DFT results

orthorhombic YZr₃ (Pmm2)
functional: r²SCAN
electron-phonon mass enhancement parameter λ: 0.403
electron mean free path λ (300 K): 4.662 nm